Relaxed structures from a DFT study of Sb on As's site at the perfect screw dislocation in GaAs (F-43m)

They can include metastable forms and reference structures, such as a clean host or a free molecule. Learned potentials proposed many of the starting structures, and made any amorphous part.

The defect in the dipole's cell (As287Ga288Sb, charge +2), relaxed in r2SCAN:
576
Lattice="21.2493 -19.6576 2.0034 20.655 19.6576 -2.0062 0 0 16.0337" pbc="T T T"
Ga 30.107 10.236 -0.972
As 27.775 9.473 -0.758
Ga 13.838 6.883 -0.674
As 13.846 9.335 -0.743
As 25.467 6.185 -0.569
Ga 16.156 10.174 -0.598
Ga 23.123 10.261 -0.574
As 16.156 12.631 -0.56
Ga 25.429 13.562 -0.598
As 18.509 6.123 -0.51
Ga 20.819 6.964 -0.493
As 20.81 9.421 -0.536
As 23.115 12.72 -0.512
Ga 18.463 13.473 -0.475
Ga 18.536 3.67 -0.363
As 18.441 15.929 -0.323
Ga 20.74 16.784 -0.298
Ga 40.742 0.404 0.03
As 20.67 19.234 -0.024
Ga 5.79 0.486 0.11
As 25.702 -3.651 0.385
Ga 14.117 -2.954 0.385
Ga 29.991 0.558 0.357
As 5.689 2.927 0.387
Ga 35.987 3.613 0.438
Ga 28.016 -2.807 0.468
As 33.682 2.739 0.616
Ga 8.003 3.7 0.622
As 11.849 -3.879 0.694
As 8.009 6.166 0.736
As 30.407 -6.944 0.838
Ga 11.809 -6.295 0.775
Ga 31.29 6.959 0.906
As 10.337 9.401 0.983
As 31.291 9.417 0.983
As 9.458 -6.965 1.119
Ga 10.329 6.94 1.065
Ga 32.72 -6.164 1.211
As 28.942 6.257 1.213
Ga 12.669 10.166 1.215
As 32.708 -3.684 1.311
As 12.723 2.785 1.33
Ga 28.96 3.834 1.291
Ga 26.614 10.286 1.287
As 15.017 6.086 1.372
Ga 24.301 7 1.443
As 17.325 9.376 1.422
As 24.295 9.457 1.414
As 26.614 12.748 1.359
Ga 14.985 13.444 1.432
Ga 7.041 -2.764 1.524
Ga 15.026 3.629 1.52
As 21.99 6.158 1.518
Ga 17.329 6.92 1.473
Ga 19.636 10.215 1.47
As 19.627 12.671 1.523
Ga 21.935 13.514 1.516
As 4.74 -3.634 1.582
Ga 35.036 -2.932 1.592
As 26.668 2.908 1.573
As 10.708 -0.566 1.66
As 19.708 2.852 1.676
Ga 22.009 3.701 1.662
As 21.902 15.969 1.679
As 34.908 -0.486 1.93
Ga 12.94 0.37 1.918
Ga 26.606 0.438 1.891
As 17.497 -0.451 2.022
As 24.338 -0.393 1.978
Ga 2.288 0.442 2.004
Ga 19.787 0.404 1.968
Ga 37.229 0.374 2.018
As 6.959 -0.328 2.093
As 20.013 -16.803 2.3
Ga 22.313 -15.949 2.311
As 22.197 -3.687 2.288
Ga 17.565 -2.904 2.278
Ga 24.497 -2.834 2.325
As 19.923 -6.984 2.447
As 15.266 -3.749 2.406
As 37.175 2.815 2.395
Ga 4.536 3.735 2.408
As 22.288 -13.494 2.452
Ga 17.628 -12.741 2.498
Ga 24.598 -12.657 2.522
Ga 19.934 -9.443 2.499
Ga 15.277 -6.204 2.545
Ga 22.232 -6.143 2.45
As 15.314 -13.581 2.598
As 17.622 -10.281 2.551
As 24.596 -10.197 2.552
As 26.914 -6.898 2.607
As 29.269 -3.62 2.607
Ga 10.608 -2.911 2.614
Ga 26.909 -9.356 2.683
As 9.174 3.017 2.723
Ga 12.966 -9.474 2.764
As 12.967 -7.024 2.776
Ga 29.245 -6.092 2.785
Ga 32.48 3.644 2.751
As 32.478 6.108 2.839
Ga 30.018 0.622 2.934
Ga 30.112 10.253 3.038
Ga 9.075 0.612 3.067
As 11.522 6.108 3.135
As 33.925 -7.042 3.207
Ga 8.288 -6.096 3.186
Ga 11.521 3.641 3.232
As 30.129 3.026 3.262
Ga 13.841 6.911 3.336
Ga 27.781 7.018 3.269
As 13.836 9.37 3.266
As 27.781 9.473 3.264
As 8.312 -3.625 3.361
Ga 31.568 -2.912 3.365
As 25.467 6.191 3.44
Ga 16.153 10.185 3.411
Ga 23.12 10.254 3.434
As 16.148 12.642 3.449
Ga 25.425 13.554 3.402
As 18.502 6.112 3.499
Ga 20.812 6.957 3.513
As 20.807 9.414 3.472
As 23.113 12.711 3.495
Ga 18.458 13.48 3.534
As 36.226 -3.758 3.576
Ga 3.545 -2.83 3.643
As 16.214 2.81 3.583
Ga 18.523 3.656 3.647
Ga 25.488 3.735 3.559
Ga 38.525 -2.907 3.698
As 23.184 2.892 3.682
As 18.431 15.937 3.688
Ga 20.73 16.79 3.715
As 27.901 -0.33 3.878
As 38.464 -0.455 3.958
As 3.392 -0.39 3.991
As 20.952 -0.421 3.993
Ga 16.255 0.371 3.967
Ga 23.227 0.441 3.962
Ga 40.753 0.403 4.005
As 20.647 19.241 3.995
As 13.929 -0.48 4.069
Ga 5.657 0.443 4.072
Ga 33.901 0.37 4.068
As 23.484 -16.767 4.292
Ga 18.829 -15.997 4.334
As 18.735 -3.724 4.294
Ga 21.033 -2.872 4.264
As 31.663 -0.564 4.323
Ga 18.759 -6.18 4.446
As 25.692 -3.633 4.389
Ga 14.073 -2.925 4.392
Ga 27.994 -2.766 4.446
As 5.711 2.912 4.397
As 18.804 -13.54 4.482
As 25.764 -13.469 4.533
Ga 21.115 -12.696 4.464
As 21.108 -10.237 4.505
Ga 23.421 -9.397 4.54
As 16.452 -7.018 4.534
As 23.413 -6.937 4.478
Ga 35.987 3.635 4.461
Ga 14.148 -12.759 4.647
Ga 16.457 -9.475 4.571
Ga 25.728 -6.095 4.568
Ga 28.076 -12.65 4.702
As 14.146 -10.307 4.718
As 28.078 -10.197 4.708
As 11.741 -3.659 4.68
As 33.683 2.786 4.65
Ga 7.997 3.837 4.682
Ga 11.758 -6.144 4.776
As 7.988 6.258 4.758
Ga 30.404 -9.422 4.937
As 30.414 -6.966 4.85
Ga 31.284 6.946 4.907
As 10.34 9.412 4.992
As 31.287 9.406 4.985
As 9.449 -6.941 5.135
Ga 10.333 6.955 5.071
Ga 32.766 -6.299 5.202
As 28.957 6.181 5.235
As 32.808 -3.882 5.282
Ga 28.952 3.72 5.346
Ga 12.669 10.174 5.251
Ga 26.602 10.298 5.291
As 12.717 2.735 5.368
As 15.011 6.07 5.377
As 17.324 9.373 5.427
As 24.291 9.453 5.423
As 26.598 12.749 5.37
Ga 7.06 -2.806 5.498
Ga 15.023 3.606 5.537
As 21.984 6.159 5.525
Ga 17.325 6.913 5.481
Ga 24.295 6.995 5.451
Ga 19.637 10.214 5.477
As 19.631 12.673 5.527
Ga 14.984 13.443 5.452
Ga 21.941 13.518 5.522
As 4.746 -3.65 5.581
Ga 35.077 -2.957 5.595
As 26.639 2.928 5.581
Ga 9.039 0.56 5.673
As 19.706 2.852 5.681
Ga 22.008 3.705 5.664
As 21.914 15.976 5.68
Ga 26.721 0.485 5.85
As 35.14 -0.508 5.945
Ga 19.768 0.401 5.942
As 17.49 -0.46 5.968
As 6.832 -0.385 6.024
As 24.421 -0.376 5.978
Ga 2.283 0.441 6.048
Ga 37.382 0.377 6.023
Ga 12.844 0.33 6.134
As 20.011 -16.807 6.303
Ga 22.311 -15.958 6.314
As 22.206 -3.679 6.302
Ga 17.555 -2.909 6.271
Ga 24.507 -2.822 6.339
As 15.258 -3.758 6.386
As 37.198 2.811 6.396
Ga 4.532 3.732 6.39
As 22.289 -13.501 6.458
Ga 17.631 -12.733 6.51
Ga 24.599 -12.661 6.531
Ga 19.937 -9.437 6.511
As 19.927 -6.978 6.46
Ga 15.274 -6.213 6.539
Ga 22.238 -6.138 6.462
As 15.318 -13.566 6.618
As 17.625 -10.274 6.564
As 24.591 -10.205 6.559
As 26.902 -6.925 6.609
As 29.225 -3.654 6.58
Ga 12.961 -9.479 6.737
Ga 26.909 -9.384 6.685
As 12.958 -7.024 6.723
As 9.169 2.873 6.655
Ga 29.222 -6.113 6.782
Ga 10.607 -3.012 6.826
Ga 32.436 3.648 6.783
As 31.646 -0.587 6.918
As 32.46 6.111 6.853
Ga 30.107 10.239 7.045
As 10.691 -0.587 7.084
As 11.507 6.102 7.138
Ga 8.267 -6.103 7.207
Ga 31.561 -3.017 7.165
Ga 11.476 3.64 7.207
Ga 27.767 7.039 7.242
As 33.92 -7.034 7.264
As 30.117 2.894 7.325
Ga 13.837 6.886 7.341
As 13.844 9.339 7.271
As 27.772 9.482 7.256
As 8.269 -3.645 7.401
As 25.464 6.188 7.446
Ga 16.156 10.175 7.419
Ga 23.124 10.261 7.443
Ga 25.429 13.562 7.419
As 18.51 6.123 7.508
Ga 20.819 6.964 7.525
As 20.81 9.421 7.482
As 16.155 12.631 7.457
As 23.115 12.72 7.506
Ga 18.463 13.474 7.542
As 36.219 -3.76 7.61
Ga 3.561 -2.823 7.646
As 16.239 2.816 7.599
Ga 25.479 3.732 7.594
Ga 38.518 -2.91 7.719
As 23.173 2.893 7.687
Ga 18.536 3.67 7.655
As 18.441 15.929 7.694
Ga 20.74 16.784 7.719
As 27.761 -0.397 7.94
Ga 33.807 0.334 7.867
Ga 23.208 0.44 7.932
As 38.468 -0.462 8.016
As 3.489 -0.378 8.004
As 20.919 -0.417 7.985
Ga 16.422 0.38 7.972
Ga 40.743 0.403 8.038
As 20.667 19.235 7.99
As 14.182 -0.502 8.056
Ga 5.791 0.486 8.127
As 23.477 -16.765 8.304
Ga 18.839 -15.989 8.342
As 18.719 -3.718 8.3
Ga 21.019 -2.868 8.268
Ga 29.956 0.581 8.268
As 25.691 -3.657 8.399
Ga 14.118 -2.953 8.402
As 5.689 2.926 8.404
As 18.81 -13.536 8.489
As 25.766 -13.469 8.544
Ga 21.119 -12.696 8.469
As 21.109 -10.239 8.513
Ga 23.42 -9.403 8.549
As 16.439 -7.012 8.543
As 23.409 -6.946 8.488
Ga 18.749 -6.176 8.454
Ga 28.004 -2.819 8.476
Ga 35.981 3.61 8.454
Ga 16.447 -9.471 8.581
Ga 25.722 -6.113 8.574
As 33.671 2.738 8.624
Ga 8.003 3.699 8.639
Ga 14.132 -12.745 8.659
Ga 28.072 -12.63 8.746
As 14.125 -10.281 8.726
As 28.077 -10.181 8.733
As 11.85 -3.878 8.711
Ga 11.81 -6.294 8.792
As 8.009 6.165 8.753
Ga 30.411 -9.414 8.949
As 30.407 -6.951 8.853
Ga 31.29 6.963 8.923
As 10.336 9.401 9.001
As 31.292 9.42 9
As 9.458 -6.963 9.136
Ga 10.329 6.94 9.082
Ga 32.721 -6.166 9.21
As 28.936 6.282 9.223
Ga 12.668 10.169 9.229
As 32.713 -3.689 9.293
As 12.723 2.785 9.347
Ga 28.945 3.867 9.296
Ga 26.615 10.286 9.307
As 15.016 6.088 9.389
As 17.324 9.377 9.44
As 24.296 9.458 9.432
As 26.615 12.748 9.377
Ga 14.981 13.446 9.447
Ga 7.04 -2.764 9.541
Ga 15.026 3.631 9.537
As 21.991 6.158 9.536
Ga 17.329 6.92 9.49
Ga 24.302 7 9.46
Ga 19.636 10.216 9.488
As 19.625 12.672 9.541
Ga 21.934 13.515 9.534
As 4.739 -3.635 9.6
Ga 35.039 -2.925 9.607
As 26.663 2.912 9.584
As 10.708 -0.565 9.677
As 19.709 2.852 9.694
Ga 22.011 3.701 9.68
As 21.9 15.969 9.697
As 34.928 -0.474 9.916
Ga 12.941 0.37 9.936
Ga 26.574 0.439 9.885
As 17.498 -0.451 10.041
As 24.315 -0.396 9.985
Ga 2.286 0.441 10.02
Ga 19.789 0.404 9.987
Ga 37.246 0.378 10.015
As 6.958 -0.328 10.112
As 20.013 -16.805 10.314
Ga 22.312 -15.951 10.326
As 22.193 -3.689 10.304
Ga 17.566 -2.904 10.295
Ga 24.493 -2.836 10.341
As 15.266 -3.748 10.423
As 37.178 2.819 10.408
Ga 4.535 3.733 10.425
As 22.286 -13.497 10.468
Ga 17.626 -12.743 10.515
Ga 24.595 -12.663 10.539
Ga 19.933 -9.444 10.516
As 19.921 -6.986 10.464
Ga 22.23 -6.145 10.467
As 15.31 -13.582 10.614
As 17.62 -10.283 10.567
As 24.591 -10.204 10.568
As 26.901 -6.915 10.623
Ga 15.278 -6.203 10.561
As 29.244 -3.659 10.61
Ga 10.609 -2.911 10.631
Ga 26.902 -9.368 10.7
As 9.174 3.017 10.74
Ga 12.967 -9.472 10.78
As 12.968 -7.022 10.793
Ga 29.228 -6.119 10.799
Ga 29.92 0.688 10.837
Ga 32.482 3.641 10.762
As 32.479 6.107 10.855
Ga 9.074 0.612 11.084
Ga 30.113 10.252 11.057
As 33.921 -7.038 11.219
Ga 8.288 -6.096 11.204
Ga 11.521 3.642 11.249
As 11.522 6.109 11.153
Ga 31.551 -3.012 11.343
As 30.115 3.062 11.258
Ga 27.782 7.017 11.292
As 13.833 9.374 11.283
As 27.782 9.472 11.284
As 8.312 -3.625 11.378
Ga 13.84 6.914 11.352
Ga 16.151 10.187 11.427
Ga 25.425 13.553 11.42
As 18.502 6.112 11.516
As 25.468 6.191 11.458
Ga 20.813 6.956 11.531
As 20.807 9.414 11.489
Ga 23.12 10.253 11.452
As 16.145 12.645 11.465
As 23.112 12.711 11.512
As 36.224 -3.755 11.591
As 16.215 2.81 11.6
Ga 25.491 3.735 11.577
Ga 18.455 13.483 11.551
Ga 38.523 -2.904 11.714
Ga 3.544 -2.831 11.661
As 23.187 2.891 11.7
Ga 18.524 3.656 11.665
As 18.427 15.939 11.705
Ga 20.727 16.792 11.733
As 27.866 -0.326 11.865
As 38.462 -0.451 11.972
As 3.388 -0.391 12.009
As 20.957 -0.42 12.013
Ga 16.257 0.371 11.985
Ga 23.233 0.441 11.984
Ga 40.752 0.404 12.021
As 20.641 19.242 12.015
As 13.931 -0.48 12.086
Ga 5.654 0.443 12.09
Ga 34.019 0.422 12.075
As 23.483 -16.768 12.309
Ga 18.831 -15.995 12.348
As 18.736 -3.723 12.312
Ga 21.034 -2.871 12.283
Sb 31.64 -0.542 12.338
As 25.693 -3.632 12.404
Ga 14.074 -2.925 12.409
As 5.71 2.911 12.414
As 18.806 -13.537 12.498
As 25.763 -13.47 12.549
Ga 21.116 -12.695 12.48
As 21.108 -10.236 12.522
As 23.412 -6.936 12.495
Ga 18.76 -6.179 12.463
Ga 27.997 -2.765 12.451
Ga 36.007 3.66 12.477
Ga 16.458 -9.473 12.588
Ga 23.421 -9.397 12.557
As 16.453 -7.017 12.551
Ga 25.726 -6.096 12.585
Ga 14.147 -12.756 12.663
Ga 28.075 -12.652 12.72
As 14.147 -10.305 12.734
As 28.077 -10.2 12.725
As 11.741 -3.659 12.697
As 33.711 2.817 12.663
Ga 7.996 3.836 12.699
Ga 11.758 -6.144 12.793
As 7.987 6.258 12.776
As 30.414 -6.971 12.868
Ga 31.286 6.942 12.925
Ga 30.403 -9.424 12.956
As 10.34 9.412 13.011
As 31.288 9.403 13.003
Ga 10.333 6.955 13.089
As 9.45 -6.941 13.153
Ga 32.772 -6.316 13.23
As 32.805 -3.905 13.304
As 28.963 6.169 13.257
Ga 12.669 10.171 13.274
Ga 26.603 10.294 13.312
As 12.716 2.735 13.385
Ga 28.959 3.703 13.378
As 15.011 6.071 13.393
As 17.323 9.374 13.442
As 24.292 9.451 13.441
As 26.598 12.746 13.388
Ga 7.06 -2.807 13.515
As 21.985 6.158 13.543
Ga 17.324 6.914 13.497
Ga 24.297 6.993 13.471
Ga 19.636 10.215 13.493
As 19.63 12.674 13.543
Ga 14.983 13.443 13.471
Ga 21.941 13.519 13.539
As 4.745 -3.651 13.599
Ga 35.071 -2.958 13.609
As 26.643 2.928 13.601
Ga 15.023 3.607 13.553
Ga 9.038 0.559 13.69
As 19.709 2.852 13.699
Ga 22.011 3.703 13.683
As 21.913 15.977 13.697
Ga 26.738 0.487 13.872
As 17.494 -0.459 13.987
As 35.163 -0.505 13.981
As 6.831 -0.386 14.041
As 24.435 -0.376 14.002
Ga 19.773 0.401 13.963
Ga 2.279 0.442 14.066
Ga 37.399 0.378 14.051
Ga 12.843 0.329 14.151
As 20.011 -16.806 14.319
Ga 22.311 -15.957 14.33
As 22.211 -3.676 14.321
Ga 17.557 -2.909 14.289
As 15.259 -3.758 14.403
Ga 24.514 -2.821 14.359
As 37.203 2.815 14.413
Ga 4.532 3.733 14.408
As 22.29 -13.5 14.474
Ga 17.641 -12.721 14.526
Ga 24.6 -12.66 14.548
Ga 19.941 -9.432 14.528
As 19.93 -6.974 14.478
Ga 22.241 -6.134 14.48
As 15.329 -13.547 14.635
As 17.63 -10.266 14.581
As 24.592 -10.203 14.576
As 26.903 -6.922 14.625
Ga 15.275 -6.213 14.556
As 29.229 -3.646 14.599
Ga 26.909 -9.382 14.702
As 12.958 -7.024 14.74
As 9.168 2.872 14.672
Ga 12.961 -9.479 14.754
Ga 29.224 -6.107 14.796
Ga 10.607 -3.013 14.843
Ga 32.444 3.643 14.809
As 32.464 6.108 14.871
As 10.691 -0.587 15.1
As 31.668 -0.608 15.057
Ga 8.267 -6.104 15.225
Ga 31.572 -3.041 15.206
Ga 11.476 3.639 15.224
As 11.507 6.101 15.156
As 33.92 -7.038 15.296
Ga 27.774 7.026 15.266
As 8.269 -3.646 15.418
As 30.134 2.859 15.354
As 36.215 -3.76 15.625
As 16.238 2.815 15.614
Ga 25.484 3.728 15.617
Ga 38.515 -2.908 15.738
Ga 3.56 -2.822 15.662
As 23.177 2.891 15.706
Ga 33.828 0.331 15.912
As 3.488 -0.378 16.021
As 20.929 -0.416 16.005
As 27.791 -0.386 15.975
Ga 16.421 0.379 15.987
Ga 23.223 0.439 15.957
As 14.182 -0.503 16.072
As 38.466 -0.46 16.051
As 23.476 -16.764 16.321
As 18.721 -3.716 16.317
Ga 21.022 -2.867 16.286
Ga 18.843 -15.986 16.36
As 18.814 -13.532 16.506
Ga 21.122 -12.693 16.486
As 21.112 -10.236 16.53
As 23.414 -6.942 16.505
Ga 18.751 -6.174 16.471
As 25.766 -13.467 16.561
Ga 16.448 -9.469 16.598
Ga 23.423 -9.399 16.567
As 16.44 -7.01 16.561
Ga 25.728 -6.107 16.592
Ga 14.135 -12.743 16.677
As 14.126 -10.28 16.744
Ga 28.072 -12.628 16.763
As 28.078 -10.178 16.75
Ga 30.411 -9.409 16.967
